Computed values

crystal & space group & system & functional & remark & result \\
\hline
BH$_{2}$OC(CH$_{3}$)(CHC(CH$_{3}$)(O)) surface species on Co(0001) & - & - & optB88-vdW//rev-vdW-DF2 & the same calculation in rev-vdW-DF2 missed its lab check on binding energies & ΔG of adsorption at 200 °C and a pressure of 10 Pa, harmonic adsorbate model -0.09 eV; ΔG of adsorption at 300 °C and a pressure of 10 Pa, harmonic adsorbate model 0.22 eV; ΔG of adsorption at 400 °C and a pressure of 10 Pa, harmonic adsorbate model 0.52 eV \\
W2N & I41/amd & randomly placed H atoms on N sites, 6.2 per 100 lattice sites, or 19% of the N sites, atoms at rest, averaged over directions & LDA + Kubo-Greenwood on PBEsol geometries & not checked against measurements & electrical resistivity in the T → 0 limit 54.1 uOhm cm; ρ$_{res}$/c (c = defect concentration) 8.7 μΩ cm per % of sites \\
GaSb & F-43m & twin lamella three spacings thick on (111), both faces together & LDA on r2SCAN geometries & not checked against measurements & planar fault energy 43.5 mJ/m² \\
a vacancy of O at the 180° domain wall on (100) in polar orthorhombic (Pca21) Hf0.5Zr0.5O2 & - & with the tetragonal pattern reversed and the polar layers in register, cations ordered in planes that alternate along c, charge +1, defect at (0.25, 0.75, 0.25) of the non-polar parent's cell, 3-fold O site, one defect per 51 Å² of wall, wall moving with oxygen crossing the cation plane & LDA on r2SCAN+rVV10 geometries & not checked against measurements & domain-wall propagation barrier in the absence of the defect, at equal wall area 0.138 eV \\
InGaZnO$_{4}$ (amorphous, quench rate = 270 K/ps) & - & mean spectrum of 8 random O atoms, quenched sample no. 1, free of defects, convolved with a 1 eV broadening function, energies calibrated on the observed peak of ZnO & r2SCAN with a full core hole & not checked against measurements; a learned potential made the glass & σ$_{peak}$ of the O K-edge absorption (single peak) 0.93 Mb \\
reaction Cu(cyclo[CCHCHCHCH])(P(CH3)3)* → Cu(P(CH3)3)* + cyclo[CCHCHCHCH]* on Cu(111) & - & - & RPBE//rev-vdW-DF2 & the top lies below the separated reactants or products & activation energy (E$_{a}$) relative to the adsorbed reactant state 0.47 eV \\
N in place of one Ti atom 4.6 Å below the Si/Ti-terminated C54-TiSi2(131) surface & - & axes a < b < c, N relaxes off the site & rev-vdW-DF2 & - & height of the nitrogen atom over the uppermost atoms of the pristine surface -4.25 angstrom; shift of N from its lattice site 1.37 angstrom; shortest N–Si distance 1.74 angstrom; q$_{Bader}$(N) -1.97 e; max. host atom displacement 0.22 angstrom \\
oxygen-vacancy–nitrogen complex near the interface of an amorphous Al$_{2}$O$_{3}$ film on amorphous InGaZn$_{4}$O$_{7}$ & - & d$_{int}$ = 6.4 Å (in a-InGaZn$_{4}$O$_{7}$, from interface #1) & HISS & one site in one model; shallow levels aren't counted; includes a wider rearrangement of the stack & most stable defect charge state with the Fermi energy at the amorphous InGaZn$_{4}$O$_{7}$ valence-band edge 3 e; stable charge q with the Fermi energy at the amorphous InGaZn$_{4}$O$_{7}$ conduction-band edge -1 e \\